Q: What does HSE06 hybrid DFT give for a hydrogen-on-oxygen substitution in monoclinic ZrO2 [P21/c] (on the 4e position, fractional coordinates 0.43, 0.17, 0.66)?
A: The emission FWHM at room temperature for hole capture in charge state 0 is 0.62 eV.

Q: What does HSE06 hybrid DFT give for a cadmium-on-silicon substitution in beta-Si3N4 (remark: further charges may be stable)?
A: The photoluminescence linewidth at room temperature for recombination of a conduction-band electron with the defect in charge state -1 is 0.70 eV.

Task: estimate the r²SCAN with HSE06 band edges result for interstitial C in B2CS [I-42d] (remark: further charges may be stable).
Answer: photoluminescence linewidth at room temperature for recombination of a conduction-band electron with the defect in charge state +1 0.44 eV

Task: estimate the r²SCAN with HSE06 band edges result for N on O's site in BaAl2(P2O7)2 [P-1] (site 2i at 0.32 0.37 0.24).
Answer: photoluminescence linewidth at room temperature for recombination of a conduction-band electron with the defect in charge state 0 0.88 eV